Calculated properties

With r²SCAN+D3(BJ), we obtain for tetragonal Hg<sub>2</sub>SiS<sub>4</sub> (1 0 1) (I-42m, No. 121) (15.1 Å thin film) an electron affinity of 4.65 eV.
With optB86b-vdW, we obtain for rhombohedral InSbTe<sub>2</sub> (10-10) (R-3m, No. 166) (7.7 Å thin film) an electron affinity of 4.19 eV.
Calculations on rhombohedral BiLi<sub>2</sub>CsBr<sub>6</sub> (11-20) (R-3, No. 148) (10.4 Å thin film) with HISS yield an electron affinity of 3.57 eV.
With DFT (PBEsol), we obtain for rhombohedral HfMgAs<sub>2</sub> (10-10) (R-3m, No. 166) (5.5 Å thin film) an electron affinity of 3.98 eV.